First-principles data

W2NbSe2Te4 (#156) by rVV10 (remark: without LO-TO splitting) -> top optical phonon 269 cm⁻¹